Computed values

Fe7CoRh6 (R-3) by r2SCAN+DMFT at 600 K with a fixed double counting, paramagnetic -> paramagnetic DMFT band gap 0.0 eV, largest equal-time local moment ⟨m_z²⟩^(1/2) from dynamical mean-field theory (DMFT) 2.89 μ_B, maximum persistent local magnetic moment along one axis in the paramagnetic state (DMFT) 2.69 μ_B
NiW2O7 (P-1) by r2SCAN+U+rVV10 -> mean atomic volume 11.2 Å³/atom